crystal & case & functional & remark & mean Al-Al bond length between added atoms and the substrate [Å] & mean Al-O bond length between added atoms and the substrate [Å] & mean Ni-Al bond length between added atoms and the substrate [Å] \\
\hline
NiAl(110) surface, CsCl prototype, beneath a thin Al$_{2}$O$_{3}$ film quenched from the melt & surface cell of 93 Å², layer of 48 atoms/nm², ensemble average over 2 samples & DFT-r2SCAN & a learned potential made the layer & 2.86 & 1.86 & 2.46 \\